Hf2Ga (I4/mcm) by r2SCAN -> density of states at the Fermi level 0.83 per eV per atom
Tl3(SeO4)2 (R-3m) by r2SCAN+rVV10 -> selenium electric field gradient (Vzz) -2.27 ×10²¹ V/m², electric field gradient asymmetry η at the selenium nucleus 0.00
K2Ac2Zr3O10 (I4/mmm) by r2SCAN shifted to the HSE06 gap -> long-wavelength limit of the optical refractive index n∞ 1.93, optical dielectric constant 3.73, index of refraction at 589 nm 1.96, long-wavelength birefringence 0.043, Δn at 589 nm 0.045, Abbe number Vd 43
CsV(PO4)2 (C2/m) by r2SCAN shifted to the HSE06 gap -> n at 589 nm along the indicatrix axis 17° from the crystallographic c axis 2.20, b-axis refractive index at 589 nm 2.37, refractive index at 589 nm for light polarized at 22° to a 2.38
Hf2SnC (R3m) by r2SCAN -> number of 2p electrons per carbon atom in filled states 3.3, barycentre of the filled part of the C 2p band referenced to the Fermi energy -3.87 eV
Y3Zn2Al (P-3m1) by r2SCAN -> N_4d(EF) of Y in states/(eV·Y atom) 1.13, N_3d(EF) of Zn in states/(eV·Zn atom) 0.020, N_3p(EF) of Al in states/(eV·Al atom) 0.20
RaGdCuSe3 (Cmcm) by r2SCAN+rVV10 -> valence-band separation Ev1 − Ev2 within the VBM spin channel 0.03 eV
CsRu(PO4)2 (P-3) by r2SCAN -> net magnetization 0.0 μ_B/atom
C26H22N2O10S2 (P-1) by r2SCAN+rVV10 -> heat of formation -0.3 eV per atom
La3Zn4Si2 (C2/m) by r2SCAN -> stiffness coefficient c46 -1.5 GPa
Ag8P (I4/mmm) by r2SCAN -> volume-specific absorption cross-section σ_abs/V of a small sphere in H₂O (400–700 nm) 23 μm²/μm³, volume-specific absorption cross-section σ_abs/V of a small sphere in H₂O (700–1350 nm) 3.1 μm²/μm³
ordered ZrIn0.8Al0.2 (P4/mmm) by r2SCAN -> resistivity–mean free path product along the worst axis 51.4 ×10⁻¹⁶ Ω m²
Y3Au4In2 (Amm2) by r2SCAN (remark: metallic, and in good metals electrons carry most of the heat) -> Pugh ratio (K/G) 2.56, longitudinal speed of sound 3.69 km s⁻¹, S-wave velocity VS 1.87 km s⁻¹, average sound velocity 2.10 km s⁻¹, Debye temperature (ΘD) 222 K, minimum lattice thermal conductivity κ_min 0.52 W m⁻¹ K⁻¹
AgCuSnTe3 (P21/m) by r2SCAN+rVV10 -> stiffness coefficient c11 74.4 GPa, stiffness coefficient c12 43.1 GPa, stiffness coefficient c13 16.1 GPa, stiffness coefficient c22 94.9 GPa, stiffness coefficient c23 37.0 GPa, stiffness coefficient c33 77.1 GPa
CaLaCoO4 (I4mm) by r2SCAN+U -> mean Bader effective charge QB of Ca 1.59 e, mean Bader effective charge QB of La 2.10 e, mean Bader effective charge QB of Co 1.51 e, mean Bader effective charge QB of O -1.30 e
Ba2SnTe2Se2 (P21/m) by r2SCAN+rVV10 -> mean Bader effective charge QB of Ba 1.46 e, mean Bader effective charge QB of Sn 0.98 e, mean Bader effective charge QB of Te -0.89 e, mean Bader effective charge QB of Se -1.06 e